Calculated properties

Measurements on LiTaO3 (R3c) find a band gap of 4.7 eV. When LiTaO3 (R-3c) is calculated with DFT (r2SCAN), the theoretical bandgap is 3.80 eV.
We ran DFT-PBE on orthorhombic TiTaNi2Al4 (Pmm2) and found that its theoretical bandgap is 0.00 eV.
When HfTeO5 (Pnma) is calculated with DFT-PBE, the theoretical bandgap is 1.41 eV.
When trigonal Ga2AlP3 (P3m1) is calculated with DFT-PBE, the theoretical bandgap is 1.64 eV.